DFT results

We ran r²SCAN+U+rVV10 and HSE06 on NH4VO(PO4)·H2O [P21, No. 4] and found that its ωLO,max is 3549 1/cm.
When C2H5CdN3O5S [P-1, No. 2] is calculated with HSE06, the optical dielectric constant is 2.43, the real part of the refractive index is 1.56, the double refraction is 0.123, the reflectivity below the band gap is 0.048 and the electronic polarizability volume is 14.4 Å³ per formula unit.
We ran HSE06 + SOC on BaAlGeF [P4/nmm] and found that its ni at 300 K is 9.6e+19 cm⁻³, its ni at 600 K is 1.6e+20 cm⁻³ and its ni at 900 K is 2.1e+20 cm⁻³.
We ran HSE06 + SOC on holes in Ba4BiInO8 [Cmmm] and found that its thermoelectric power (TEP) at 300 K with doping of 1e+18 per cubic centimetre is 628 μV K⁻¹, its thermoelectric power (TEP) at 300 K with doping of 1e+19 per cubic centimetre is 430 μV K⁻¹, its thermoelectric power (TEP) at 300 K with doping of 1e+20 per cubic centimetre is 236 μV K⁻¹ and its thermoelectric power (TEP) at 300 K with doping of 1e+21 per cubic centimetre is 70 μV K⁻¹.
When Nb2C [P-3m1] is calculated with r²SCAN, the a-axis CTE at 300 K is 5.2 10⁻⁶/K, the linear thermal expansion coefficient αb at 300 K is 5.2 10⁻⁶/K and the coefficient of thermal expansion (CTE) in the c direction at 300 K is 3.5 10⁻⁶/K. Experiment gives Nb2C (phase not stated) a linear thermal expansion coefficient of 7 10⁻⁶/K (285 to 463 K) and a linear thermal expansion coefficient of 8.7 10⁻⁶/K (along c).
When Bi5Co5Nb4 [I-4, No. 82] (evaluated at temperature T = 300 K) is calculated with r²SCAN, the cubic anharmonicity of the forces at classical thermal amplitudes as a percentage of the harmonic term is 12, the percentage contribution of four-phonon processes to the scattering of heat-carrying phonons is 3 and the percentage of lattice thermal conductivity from wave-like tunnelling is 2.
When valence-band holes in InLaO3 [Imma, No. 74] is calculated with HSE06 + SOC, the thermoelectric power (TEP) at 300 K with doping of 1e+18 per cubic centimetre is 600 μV K⁻¹, the thermoelectric power (TEP) at 300 K with doping of 1e+19 per cubic centimetre is 402 μV K⁻¹, the thermoelectric power (TEP) at 300 K with doping of 1e+20 per cubic centimetre is 207 μV K⁻¹ and the thermoelectric power (TEP) at 300 K with doping of 1e+21 per cubic centimetre is 74 μV K⁻¹.
When InIr2SbTa2 [I-42d, No. 122] is calculated with r²SCAN (remark: signs depend on the cell's orientation), the piezoelectric charge coefficient d14 is 9.2 pC/N and the piezoelectric charge coefficient d36 is 9.5 pC/N.
When Er3S6Sm [P21/m, No. 11] is calculated with r²SCAN, the F_vib including zero-point energy at 50 K is 34 meV atom⁻¹, the F_vib including zero-point energy at 100 K is 30 meV atom⁻¹, the F_vib including zero-point energy at 200 K is 13 meV atom⁻¹, the F_vib including zero-point energy at 298 K is -16 meV atom⁻¹, the F_vib including zero-point energy at 600 K is -145 meV atom⁻¹ and the F_vib including zero-point energy at 1000 K is -375 meV atom⁻¹.
When AgBO8S2 [P4/ncc, No. 130] is calculated with r²SCAN (remark: without LO-TO splitting), the highest optical phonon frequency at Γ is 1392 1/cm.
We ran r²SCAN on S4Sc2Sr [Pnma, No. 62] and found that its phonon cut-off frequency ν_max is 397 1/cm, its highest zone-centre LO frequency is 397 1/cm, its ⟨ωph⟩ is 209 1/cm, its Debye temperature from the mean phonon frequency is 400 K, its largest phonon DOS gap is 0 1/cm and its phonon zero-point energy EZP is 38.8 meV atom⁻¹.
When BaInAlF6 [P3m1] (at 300 K) is calculated with r²SCAN, the frequency below which phonons contribute 50% of κL is 66 1/cm and the frequency below which phonons contribute 90% of κL is 397 1/cm.
We ran PBEsol + SOC on Nb3Te2 [I4/mmm, No. 139] and found that its ρa(300 K) is 21 μΩ cm and its resistivity parallel to c at 300 K is 190 μΩ cm.
When AsBaCaMgSb [Cmc21, No. 36] (evaluated at temperature T = 600 K) is calculated with r²SCAN+rVV10, the cubic anharmonicity of the forces at classical thermal amplitudes as a percentage of the harmonic term is 26, the percentage contribution of four-phonon processes to the scattering of heat-carrying phonons is 11 and the percentage of lattice thermal conductivity from wave-like tunnelling is 11.
We ran r²SCAN on CaCs2F4 [I4/mmm, No. 139] and found that its ΔHf is -3.49 eV per atom.
When OsSSb [P21/c, No. 14] (evaluated at temperature T = 600 K) is calculated with r²SCAN, the phonon thermal conductivity along the a axis is 14 W/mK, the lattice thermal conductivity along the b axis is 11 W/mK and the κL along c is 14 W/mK.
When Li4P4O8N4H4·4H2O [P-1, No. 2] is calculated with r²SCAN, the dimensionless Fröhlich coupling strength for electrons is 1.95, the electron polaron binding energy Ep is 174 meV, the electron polaron mass is 0.86 m_e, the hole–LO-phonon Fröhlich coupling αh is 13.9 and the effective longitudinal optical phonon frequency is 87 meV.
When Ag2ZnSnS4 [I-4] is calculated with r²SCAN, the wavenumber of the most intense Raman band is 334 1/cm, the percentage share of the strongest Raman line in the spectrum's area is 45, the Raman efficiency of the strongest peak is 8800 ×10⁻⁹ per cm per sr, the combined scattering efficiency of all Raman-active modes is 20000 ×10⁻⁹ per cm per sr and the mean ε∞ is 6.76.
We ran r²SCAN + SOC on electrons in Ag2SeO3 [P21/c] and found that its thermoelectric power (TEP) at 600 K with doping of 1e+18 per cubic centimetre is -578 μV K⁻¹, its thermoelectric power (TEP) at 600 K with doping of 1e+19 per cubic centimetre is -381 μV K⁻¹, its thermoelectric power (TEP) at 600 K with doping of 1e+20 per cubic centimetre is -193 μV K⁻¹ and its thermoelectric power (TEP) at 600 K with doping of 1e+21 per cubic centimetre is -51 μV K⁻¹.
When electrons in the conduction band of LaMgSn2 [I-42m, No. 121] is calculated with HSE06 + SOC, the (PF/τ)_max (300 K) is 0.10 ×10¹⁰ W/(m K² s) and the (PF/τ)_max (600 K) is 0.0061 ×10¹⁰ W/(m K² s).
When Ca5In2P6 [Pbam, No. 55] (evaluated at temperature T = 300 K) is calculated with r²SCAN, the phononic part of the thermal conductivity is 2.9 W/mK, the κL (isotopically pure) is 2.9 W/mK, the lattice thermal conductivity at a grain size of 100 nm is 2.0 W/mK, the lattice thermal diffusivity αL is 1.7 mm²/s, the volumetric specific heat at constant volume is 1.63 MJ/(m³ K) and the heat-capacity-weighted relative anharmonic linewidth (% of phonon frequency) is 1.7.
When In3GaP4 [P-43m] is calculated with r²SCAN (remark: signs depend on the cell's orientation), the electrooptic constant r41 is -2.13 pm/V.
When FeNd4OS6 [P63mc, No. 186] is calculated with r²SCAN (remark: has imaginary modes), the lowest phonon frequency ω_min (imaginary shown as negative) is -21 1/cm, the phonon cut-off frequency ν_max is 443 1/cm and the highest zone-centre LO frequency is 443 1/cm.
We ran PBEsol + SOC on PdSbTe [P213, No. 198] and found that its plasma energy ħω_p is 3.8 eV, its vF,rms is 0.54 ×10⁶ m/s, its spin-summed density of states at the Fermi energy is 0.43 per eV per atom, its λe-ph is 0.37, its transport electron-phonon coupling constant is 0.37 and its median phonon energy weighted by α_tr²F(ω)/ω is 10 meV.